[HSE06 hybrid DFT] near-interface oxygen interstitial in SiO2/4H-SiC(11-20), 1.1 Å into the 4H-SiC from interface 2, bonded to 2 Si at charge 0, bonded to 2 Si at charge -2 (remark: one site in one model; its rebonding leaves an atom further out short of a bond; its depth differs with its charge; this method missed its lab check): isotropic C-13 hyperfine coupling of the atom with the most spin at charge state -1 = 99.9 MHz